DFT results

Q: What does HSE give for the (100) surface of NiSb2O6 in P42/mnm (7.0 Å film)?
A: The maximum site-projected spin moment is 1.752 μB.

Q: What does r²SCAN+SOC give for hexagonal BaAg2 in No. 191?
A: The calculated electronic band gap is 0.00 eV.

Q: What does r²SCAN give for a (10-10) slab of rhombohedral RbK4CuSb2 in No. 166 (thickness t = 8.5 Å)?
A: The ⟨dNN⟩ is 3.047 Å, the slab thickness d between the centres of the outermost atoms is 9.413 Å and the shortest interatomic distance is 2.400 Å.

Task: estimate the r²SCAN result for neutral Au on the Ca site (Au_Ca) in tetragonal CaMg2Au2 in No. 123 (cell size N_atoms = 30) (remark: doubtful: the cell's symmetry or starting geometry may have kept it from a lower structure).
Answer: average nearest-neighbor outward relaxation at the defect site -0.114 Å and maximum host-atom displacement 0.128 Å

Task: estimate the r²SCAN result for triclinic In5GaP2Sb4 in No. 1.
Answer: average DOS within approximately ±0.4 eV of the Fermi level 0.046 states/eV per atom

Q: What does GGA-PBEsol give for a (001) slab of monoclinic Co5Ni2 in No. 12 (thickness t = 10.8 Å)?
A: The work function is 4.37 eV.

Q: What does GGA-PBEsol give for Hf4NbC5 in I4/m?
A: The bulk modulus B is 264 GPa.

Q: What does rev-vdW-DF2 give for monoclinic Hf3TaS4Se4 in No. 8?
A: The average DOS within approximately ±0.4 eV of the Fermi level is 0.285 states/eV per atom.

Task: estimate the HSE12s result for a neutral Sr-site vacancy (V_Sr) in tetragonal Sr2Au7Zn in No. 115 (cell size N_atoms = 30).
Answer: average DOS within approximately ±0.4 eV of the Fermi level 0.318 states/eV per atom

Task: estimate the r²SCAN result for triclinic Ag2CdGeTeS3 in No. 1.
Answer: formation energy per atom -0.37 eV atom⁻¹

Q: What does r²SCAN give for a (110) slab of cubic MgYNiCu in No. 216 (thickness t = 6.9 Å)?
A: The surface energy σ is 1.16 J/m2.

Q: What does PBEsol+D3(BJ) give for monoclinic AlGa3Ge4Se4 in No. 6 (remark: doubtful: it includes the strain energy of another functional's geometry)?
A: The formation energy per atom is -0.35 eV atom⁻¹.

Q: What does LAK give for hexagonal La3NiIr2Zn3 in No. 189?
A: The calculated electronic band gap is 0.00 eV.

Q: What does r²SCAN-L give for the (101) surface of Sr2La4Sn3O2 in I4/mmm (14.5 Å film)?
A: The work function is 2.51 eV.

Q: What does r²SCAN+rVV10 give for MnFe2Si in Fm-3m?
A: The average DOS within approximately ±0.4 eV of the Fermi level is 0.729 states/eV per atom, the near-EF spin polarization is 93.38 % and the maximum site-projected spin moment is 2.832 μB.

Q: What does rev-vdW-DF2 give for a neutral C interstitial (C_i) in monoclinic Mg5Rh6Sn in No. 12 (cell size N_atoms = 36)?
A: The average DOS within approximately ±0.4 eV of the Fermi level is 0.352 states/eV per atom.

Task: estimate the HSE03 result for a (100) slab of tetragonal LaCoGe3 in No. 107 (thickness t = 8.6 Å).
Answer: work function 4.07 eV

Q: What does r²SCAN give for Mg4MoW3N8 in Imm2?
A: The mean atomic volume is 9.7 Å3/atom.

Q: What does r²SCAN give for As at the Te position (As_Te) (next to 2 Cu) in monoclinic YCuTe2 in No. 10 (1 out of 16)?
A: The substitution energy is 0.84 eV.

Q: What does LDA give for a (100) slab of tetragonal RbMgBi in No. 129 (thickness t = 4.9 Å) (remark: doubtful: it includes the strain energy of another functional's geometry)?
A: The surface energy σ is 0.40 J/m2.

Q: What does HSE give for orthorhombic Y2S3 in No. 62?
A: The calculated min. direct gap is 1.428 eV.
Experimentally, Y2S3 (monoclinic, P21/m) has a band gap of 2.58 eV.

Task: estimate the r²SCAN+SOC result for NbW2 in Cmmm.
Answer: average DOS within approximately ±0.2 eV of the Fermi level 0.420 states/eV per atom

Q: What does HSE06+D3(BJ) give for N substituting for Se in 2H-TaSe2 in P63/mmc (1 in 16) (remark: doubtful: the cell isn't fully relaxed)?
A: The substitution energy is 1.13 eV.

Q: What does HSE give for a (11-20) slab of rhombohedral Lu2Te3 in No. 148 (thickness t = 11.0 Å)?
A: The surface energy σ is 0.54 J/m2.

Task: estimate the PET-MAD-S 1.6 (machine-learned potential) result for Sn at the Pt position (Sn_Pt) in A15 Mo3Pt (1 out of 8).
Answer: substitution energy 0.35 eV

Q: What does HSE give for a (10-10) slab of hexagonal YH3O3 (thickness t = 10.8 Å)?
A: The calculated electronic band gap is 5.39 eV.

Q: What does MACE-MPA-0 (machine-learned potential) give for Hf at the Ti position (Hf_Ti) in tetragonal TiVAl2 in No. 123 (1 out of 9)?
A: The substitution energy is 0.27 eV.

Q: What does LDA give for Ti3Ru in Immm?
A: The min. optical phonon freq. at Γ (imag. as negative) is 175.8 cm^-1.

Q: What does GGA-PBEsol give for a (100) slab of tetragonal BaSrMg2Bi4 in No. 107 (thickness t = 11.6 Å)?
A: The surface energy σ is 0.66 J/m2.

Q: What does r²SCAN+D3(BJ) give for trigonal GaGeTe3 in No. 162?
A: The formation energy per atom is -0.16 eV atom⁻¹.

Q: What does PET-MAD-S 1.6 (machine-learned potential) give for a neutral Ba-site vacancy (V_Ba) in monoclinic BaTeI in No. 12 (30-atom supercell, referenced to the pure elements)?
A: The E_form is 5.68 eV.

Q: What does PBEsol+D3 give for a neutral Al-site vacancy (V_Al) (site 1 of 2) in trigonal AlGaN2 in No. 156 (32-atom supercell, referenced to the pure elements) (remark: doubtful: it includes the strain energy of another functional's geometry)?
A: The E_form is 9.34 eV.